In the lab, unstrained SiSe2 (phase not stated) shows a band gap of 2.4 eV. At the SCAN0 level, SiSe2 (space group P-3m1) (-3% uniaxial strain along [11-20], other dimensions held) shows a theoretical band gap of 1.74 eV. According to hybrid DFT (HSE06), AgCS3 (space group R-3c) has a theoretical band gap of 0.00 eV. According to DFT (r2SCAN), TiNi5Cu2 (space group I4/mmm) has a theoretical band gap of 0.00 eV. At the hybrid DFT (HSE06) level, Cs4RbCuSb2 (space group R-3m) (+2% uniaxial strain along [1-100], other dimensions held) shows a theoretical band gap of 1.11 eV. At the hybrid DFT (HSE06) level, TaIr3Ga2 (space group P4/mmm) (pressurized to 5 GPa) shows a theoretical band gap of 0.00 eV. At the hybrid DFT (HSE06) level, Ga4N2PAs (space group P3m1) (10% unlike-species pairs, P3m1 ordering) shows a theoretical band gap of 0.00 eV. At the DFT (r2SCAN) level, YAgSe2 (space group R-3m) (on the lattice of ScAgSe2) shows a theoretical band gap of 1.39 eV. At the hybrid DFT (HSE06) level, LiAu2Al (space group Fm-3m) (on the lattice of ZrAu2Al) shows a theoretical band gap of 0.00 eV. According to HSE06+D3(BJ), SbAs5S3Se6 (space group Cm) (+1.5% uniaxial deformation along [100]) has a theoretical band gap of 0.98 eV. At the DFT (LDA) level, GaAl3N2P2 (space group P3m1) ((11-20)-plane biaxial strain: -1.5%) shows a theoretical band gap of 0.00 eV. At the HSE12+SOC level, V2NbGa2 (space group P4/mbm) (-0.8% uniaxial deformation along [110]) shows a theoretical band gap of 0.00 eV. According to SCAN, In2Al4As5Bi (space group P3m1) ((0001)-plane biaxial strain: -1.5%) (remark: doubtful: the gap is so narrow that the bands may be crossed or inverted) has a theoretical band gap of 0.05 eV. At the DFT-PBEsol level, HfTiMoPd (space group P4mm) (+3.6% (001) biaxial strain, out-of-plane dimension fixed) shows a theoretical band gap of 0.00 eV. According to DFT (r2SCAN), InGaSSe (space group Pmn2_1) ((001)-plane biaxial strain: +1%) has a theoretical band gap of 1.85 eV. At the AM05 level, Ca2TiO4 (space group P4_122) shows a theoretical band gap of 3.28 eV. According to DFT-PBEsol, CsGeS3 (space group P-1) has a theoretical band gap of 1.47 eV. At the r²SCAN+SOC level, BaZnSb2 (space group P4/nmm) shows a theoretical band gap of 0.00 eV. According to hybrid DFT (HSE06), GeAs4S7 (space group P-3m1) has a theoretical band gap of 0.88 eV. At the HSE06+D3 level, C7H4Br2O (space group P2_1) (in the unit cell of C7H4Cl2O) shows a theoretical band gap of 3.43 eV. According to DFT (r2SCAN), Au3InSnBi (space group R3) has a theoretical band gap of 0.00 eV. At the HSE03 level, calcium zirconium selenide (CaZrSe3) (space group Pnma) shows a theoretical band gap of 0.84 eV. When Kr (solid) is measured, the band gap is 11.6 eV (ionization to conduction band bottom). At the LDA (VWN) level, Kr (space group P63/mmc) shows a theoretical band gap of 6.80 eV. According to evGW0@r²SCAN, GeC (space group P63/mmc) (-3.6% uniaxial strain along [0001], other dimensions held) has a theoretical band gap of 0.55 eV. According to DFT (r2SCAN), TaMnPd6 (space group P4/mmm) (at 15 GPa) has a theoretical band gap of 0.00 eV.